First-principles data

Task: estimate the r2SCANh result for BaO3Sr2 (P-3m1) (P-3m1-ordered, unlike-pair fraction 17%) (remark: doubtful: it includes the strain energy of another functional's geometry).
Answer: total energy minus that of the P-3m1 configuration in which 33% of pairs are unlike 0.230 meV/atom

Q: What does PET-OMAD-S (machine-learned potential) give for In2LaN3 (P-3m1) (P-3m1-ordered, unlike-pair fraction 17%)?
A: The total energy minus that of the P-3m1 configuration in which 33% of pairs are unlike is 37.43 meV/atom.

Q: What does HSEsol give for GePb2Se3 (P3m1) (P3m1-ordered, unlike-pair fraction 17%) (remark: doubtful: it includes the strain energy of another functional's geometry)?
A: The total energy minus that of the P-3m1 configuration in which 33% of pairs are unlike is 2.645 meV/atom.

Q: What does r²SCAN give for AlN3Sc2 (P-3m1) (P-3m1-ordered, unlike-pair fraction 17%)?
A: The total energy minus that of the P-3m1 configuration in which 33% of pairs are unlike is 5.445 meV/atom.